* splitting of surface-bound CH2CHCH into surface-bound CH2CCH and H on the Al/Rh-terminated (110) face of RhAl already carrying 5.9 Al(CH3) adsorbates per square nanometer, lateral cell area: 1.01 nm²: rev-vdW-DF2 (remark: this method missed its lab check on clean surfaces' barriers; the layer rearranges into a higher form than its reference, and a lower one may exist; an adsorbed state may be short-lived; the barrier may be far too high, as the path may not begin at the reactant's lowest pose; only an estimate, as no saddle converged) activation energy from the adsorbed reactant 1.17 eV
* surface reaction (CH3)3CNH2* → CH3C(CH2)(CH3)NH2* + H* over Ir(111) in the presence of 3.1 adsorbed acac groups per nm², 1.61 nm² cell, acac: acetylacetonate: optB88-vdW//rev-vdW-DF2 (remark: the same calculation in rev-vdW-DF2 missed its lab check on clean surfaces' barriers; the layer has a lower arrangement that the search missed; the layer rearranges into a higher form than its reference, and a lower one may exist; the search may have missed a lower arrangement of the layer; the clean surface's cell may differ in width) TS energy shift, covered minus clean surface, gas-referenced 1.20 eV
* Si3H8* → SiH3SiH2SiH2* + H* on Nb-precovered, Si-terminated NbSi2(10-12) (16.9 Nb/nm²), lateral cell area: 1.53 nm²: harmonic transition-state theory on RPBE//rev-vdW-DF2 (remark: the surface itself rearranges; the layer rearranges into a lower form than its reference; an adsorbed state may be short-lived; the layer is metastable; no saddle, as the path falls straight to the products; may be too fast, as any rise to the separated fragments isn't counted; a reactant or product has no intact minimum; further bonds break past the saddle) log10 of the backward rate constant in site⁻¹ s⁻¹ at 300 °C and unit coverages -5.8
* transfer of one iodine atom from SiH2I2* to the surface, leaving SiH2I*, on Co/Si-terminated CoSi(100) at an initial coverage of 20.5 Co* per nm², lateral cell area: 1.17 nm²: harmonic transition-state theory on r2SCAN+rVV10//rev-vdW-DF2 (remark: the same calculation in rev-vdW-DF2 missed its lab check on clean surfaces' barriers; the energy of spin polarization is rev-vdW-DF2's; an adsorbed state may be short-lived; the slab's lower magnetic state isn't used; further bonds break past the saddle) log10 of the backward rate constant in site⁻¹ s⁻¹ at 300 °C and unit coverages -14.6
* monoclinic zirconia, Nb–La defect pair (Nb_Zr–La_Zr), lowest-energy configuration for each charge state: hybrid DFT (HSE06) (remark: the pair may not be bound; the supercell may bias an open shell's anisotropy; not checked against measurements) lowest eigenvalue of the elastic dipole tensor in charge state -2, with the Fermi level at the VBM (positive for lattice expansion) 12.2 eV, median eigenvalue of Pij for q = -2 and EF = Ev (positive = lattice expansion) 18.7 eV, maximum eigenvalue of the elastic dipole tensor Pij for q = -2 and EF = E_VBM (positive = expansive) 26.4 eV
* gaseous MoCl4(thf)2⁺, doublet, cation of: tetrachlorobis(tetrahydrofuran)molybdenum: ωB97X-D3(BJ) ZPVE 6.727 eV
* gas-phase dissociative electron attachment e⁻ + MgCp(SiH3) → Mg(SiH3)⁻ + Cp: PBE0-D3(BJ)//ωB97X-D3(BJ) (remark: not checked against measurements) thermodynamic energy threshold E_thr at 0 K 2.32 eV
* the reaction RuHF4* + H* → RuF4* + H2* on Ru(0001): harmonic transition-state theory on rev-vdW-DF2 (remark: this method missed its lab check on barriers; the saddle has no imaginary mode on a rigid slab) log10(kf/s⁻¹) at 200 °C, per site at unit coverages 3.0, log10(kf/s⁻¹) at 300 °C, per site at unit coverages 4.9, log10(kf/s⁻¹) at 400 °C, per site at unit coverages 6.3, log10 of the backward rate constant in site⁻¹ s⁻¹ at 300 °C and unit coverages 7.0
* reaction acac* → CH3C(O)CHC(CH2)O* + H* on Al/Cu-terminated θ-CuAl2(101), acac: acetylacetonate: RPBE//rev-vdW-DF2 (remark: not checked against measurements) ΔrE for separately adsorbed species 0.54 eV
* wurtzite AlN (P63mc), W on Al's site, net spin 2 μB at charge +1 and 3 μB at charge 0: hybrid DFT (HSE06) (remark: the spin is unsure) trap level Et − Ev (+/0) 4.07 eV, trap depth Ec − Et (+/0) 1.53 eV
* Sn on Ga's site near the interface of amorphous Al2O3 on β-Ga2O3(-201), 2.3 Å into the β-Ga2O3 from interface 1: HISS (remark: one site in one model; shallow levels aren't counted) stable charge across the gap of β-Ga2O3 1 e
* the third transition state in the aqueous cleavage of the Si-N bond of Si(CH3)2(NH2)-NHSiH3 (a cluster model of SiCN) by H2PO4⁻, 3 further explicit waters, etchant at 1 mol/L, associative path; at this point: Si-N breaks: ωB97M-V/SMD//B3LYP-D4 WBI of the Si–N bond to the leaving group 0.12, IAO charge on the central Si atom 1.64 e, leaving N atom charge (IAO) -1.00 e
* reaction Ni(PF3)4(g) + 2 SiH2Cl2(g) → NiSi2(s) + 4 PF3(g) + 4 HCl(g), per Ni(PF3)4 consumed: rev-vdW-DF2 (remark: this method missed its lab check, putting depositions too far uphill) free energy change of the reaction at 200 °C, 1 bar of each gas -0.07 eV
* TiN(001)/a-SiO2/TiN(001) stack with 1.7 extra O atoms per nm², Ti atom (bonded to 5 N at 2.06 to 2.15 Å and 1 O at 2.12 Å; bonded to the added O; 2.2 Å into the electrode from the electrode's outer plane) at O on N's site (in the electrode's outer plane) in a stack: LAK ΔSCF on r2SCAN geometries (remark: atoms' shifts narrowly missed their lab check; one small model of the interface) Ti 2p3/2 BE (vs. EF, calibrated to one measured line) 455.15 eV, Ti 2p BE shift vs. the mean BE inside the defect-free electrode 0.18 eV
* alpha-Al2O3 (R-3c), Si on Al's site next to interstitial H, net spin 1 μB at charge -1 and 0 μB at charge -2, in a metastable form at charge -1: DD-r2SCAN (remark: it has rearranged away from the named sites) trap level Et − Ev (-/2-) 7.73 eV, trap depth Ec − Et (-/2-) 2.42 eV
* beta-gallium oxide (No. 12), Li–Ca defect pair (Li_Ga–Ca_Ga), charge -2, spin 1/2, on the Ga site with 4 O at a mean 1.84 Å and the Ga site with 6 O at a mean 2.00 Å, about C1 symmetry, nucleus: Ga with 4 O at 1.78 to 1.89 Å, 3.01 Å from the atom with the most spin: r2SCAN on HSE06 geometries (remark: the sign means little, as η is near 1) ⁶⁹Ga nuclear quadrupole coupling eQV_zz/h 24.4 MHz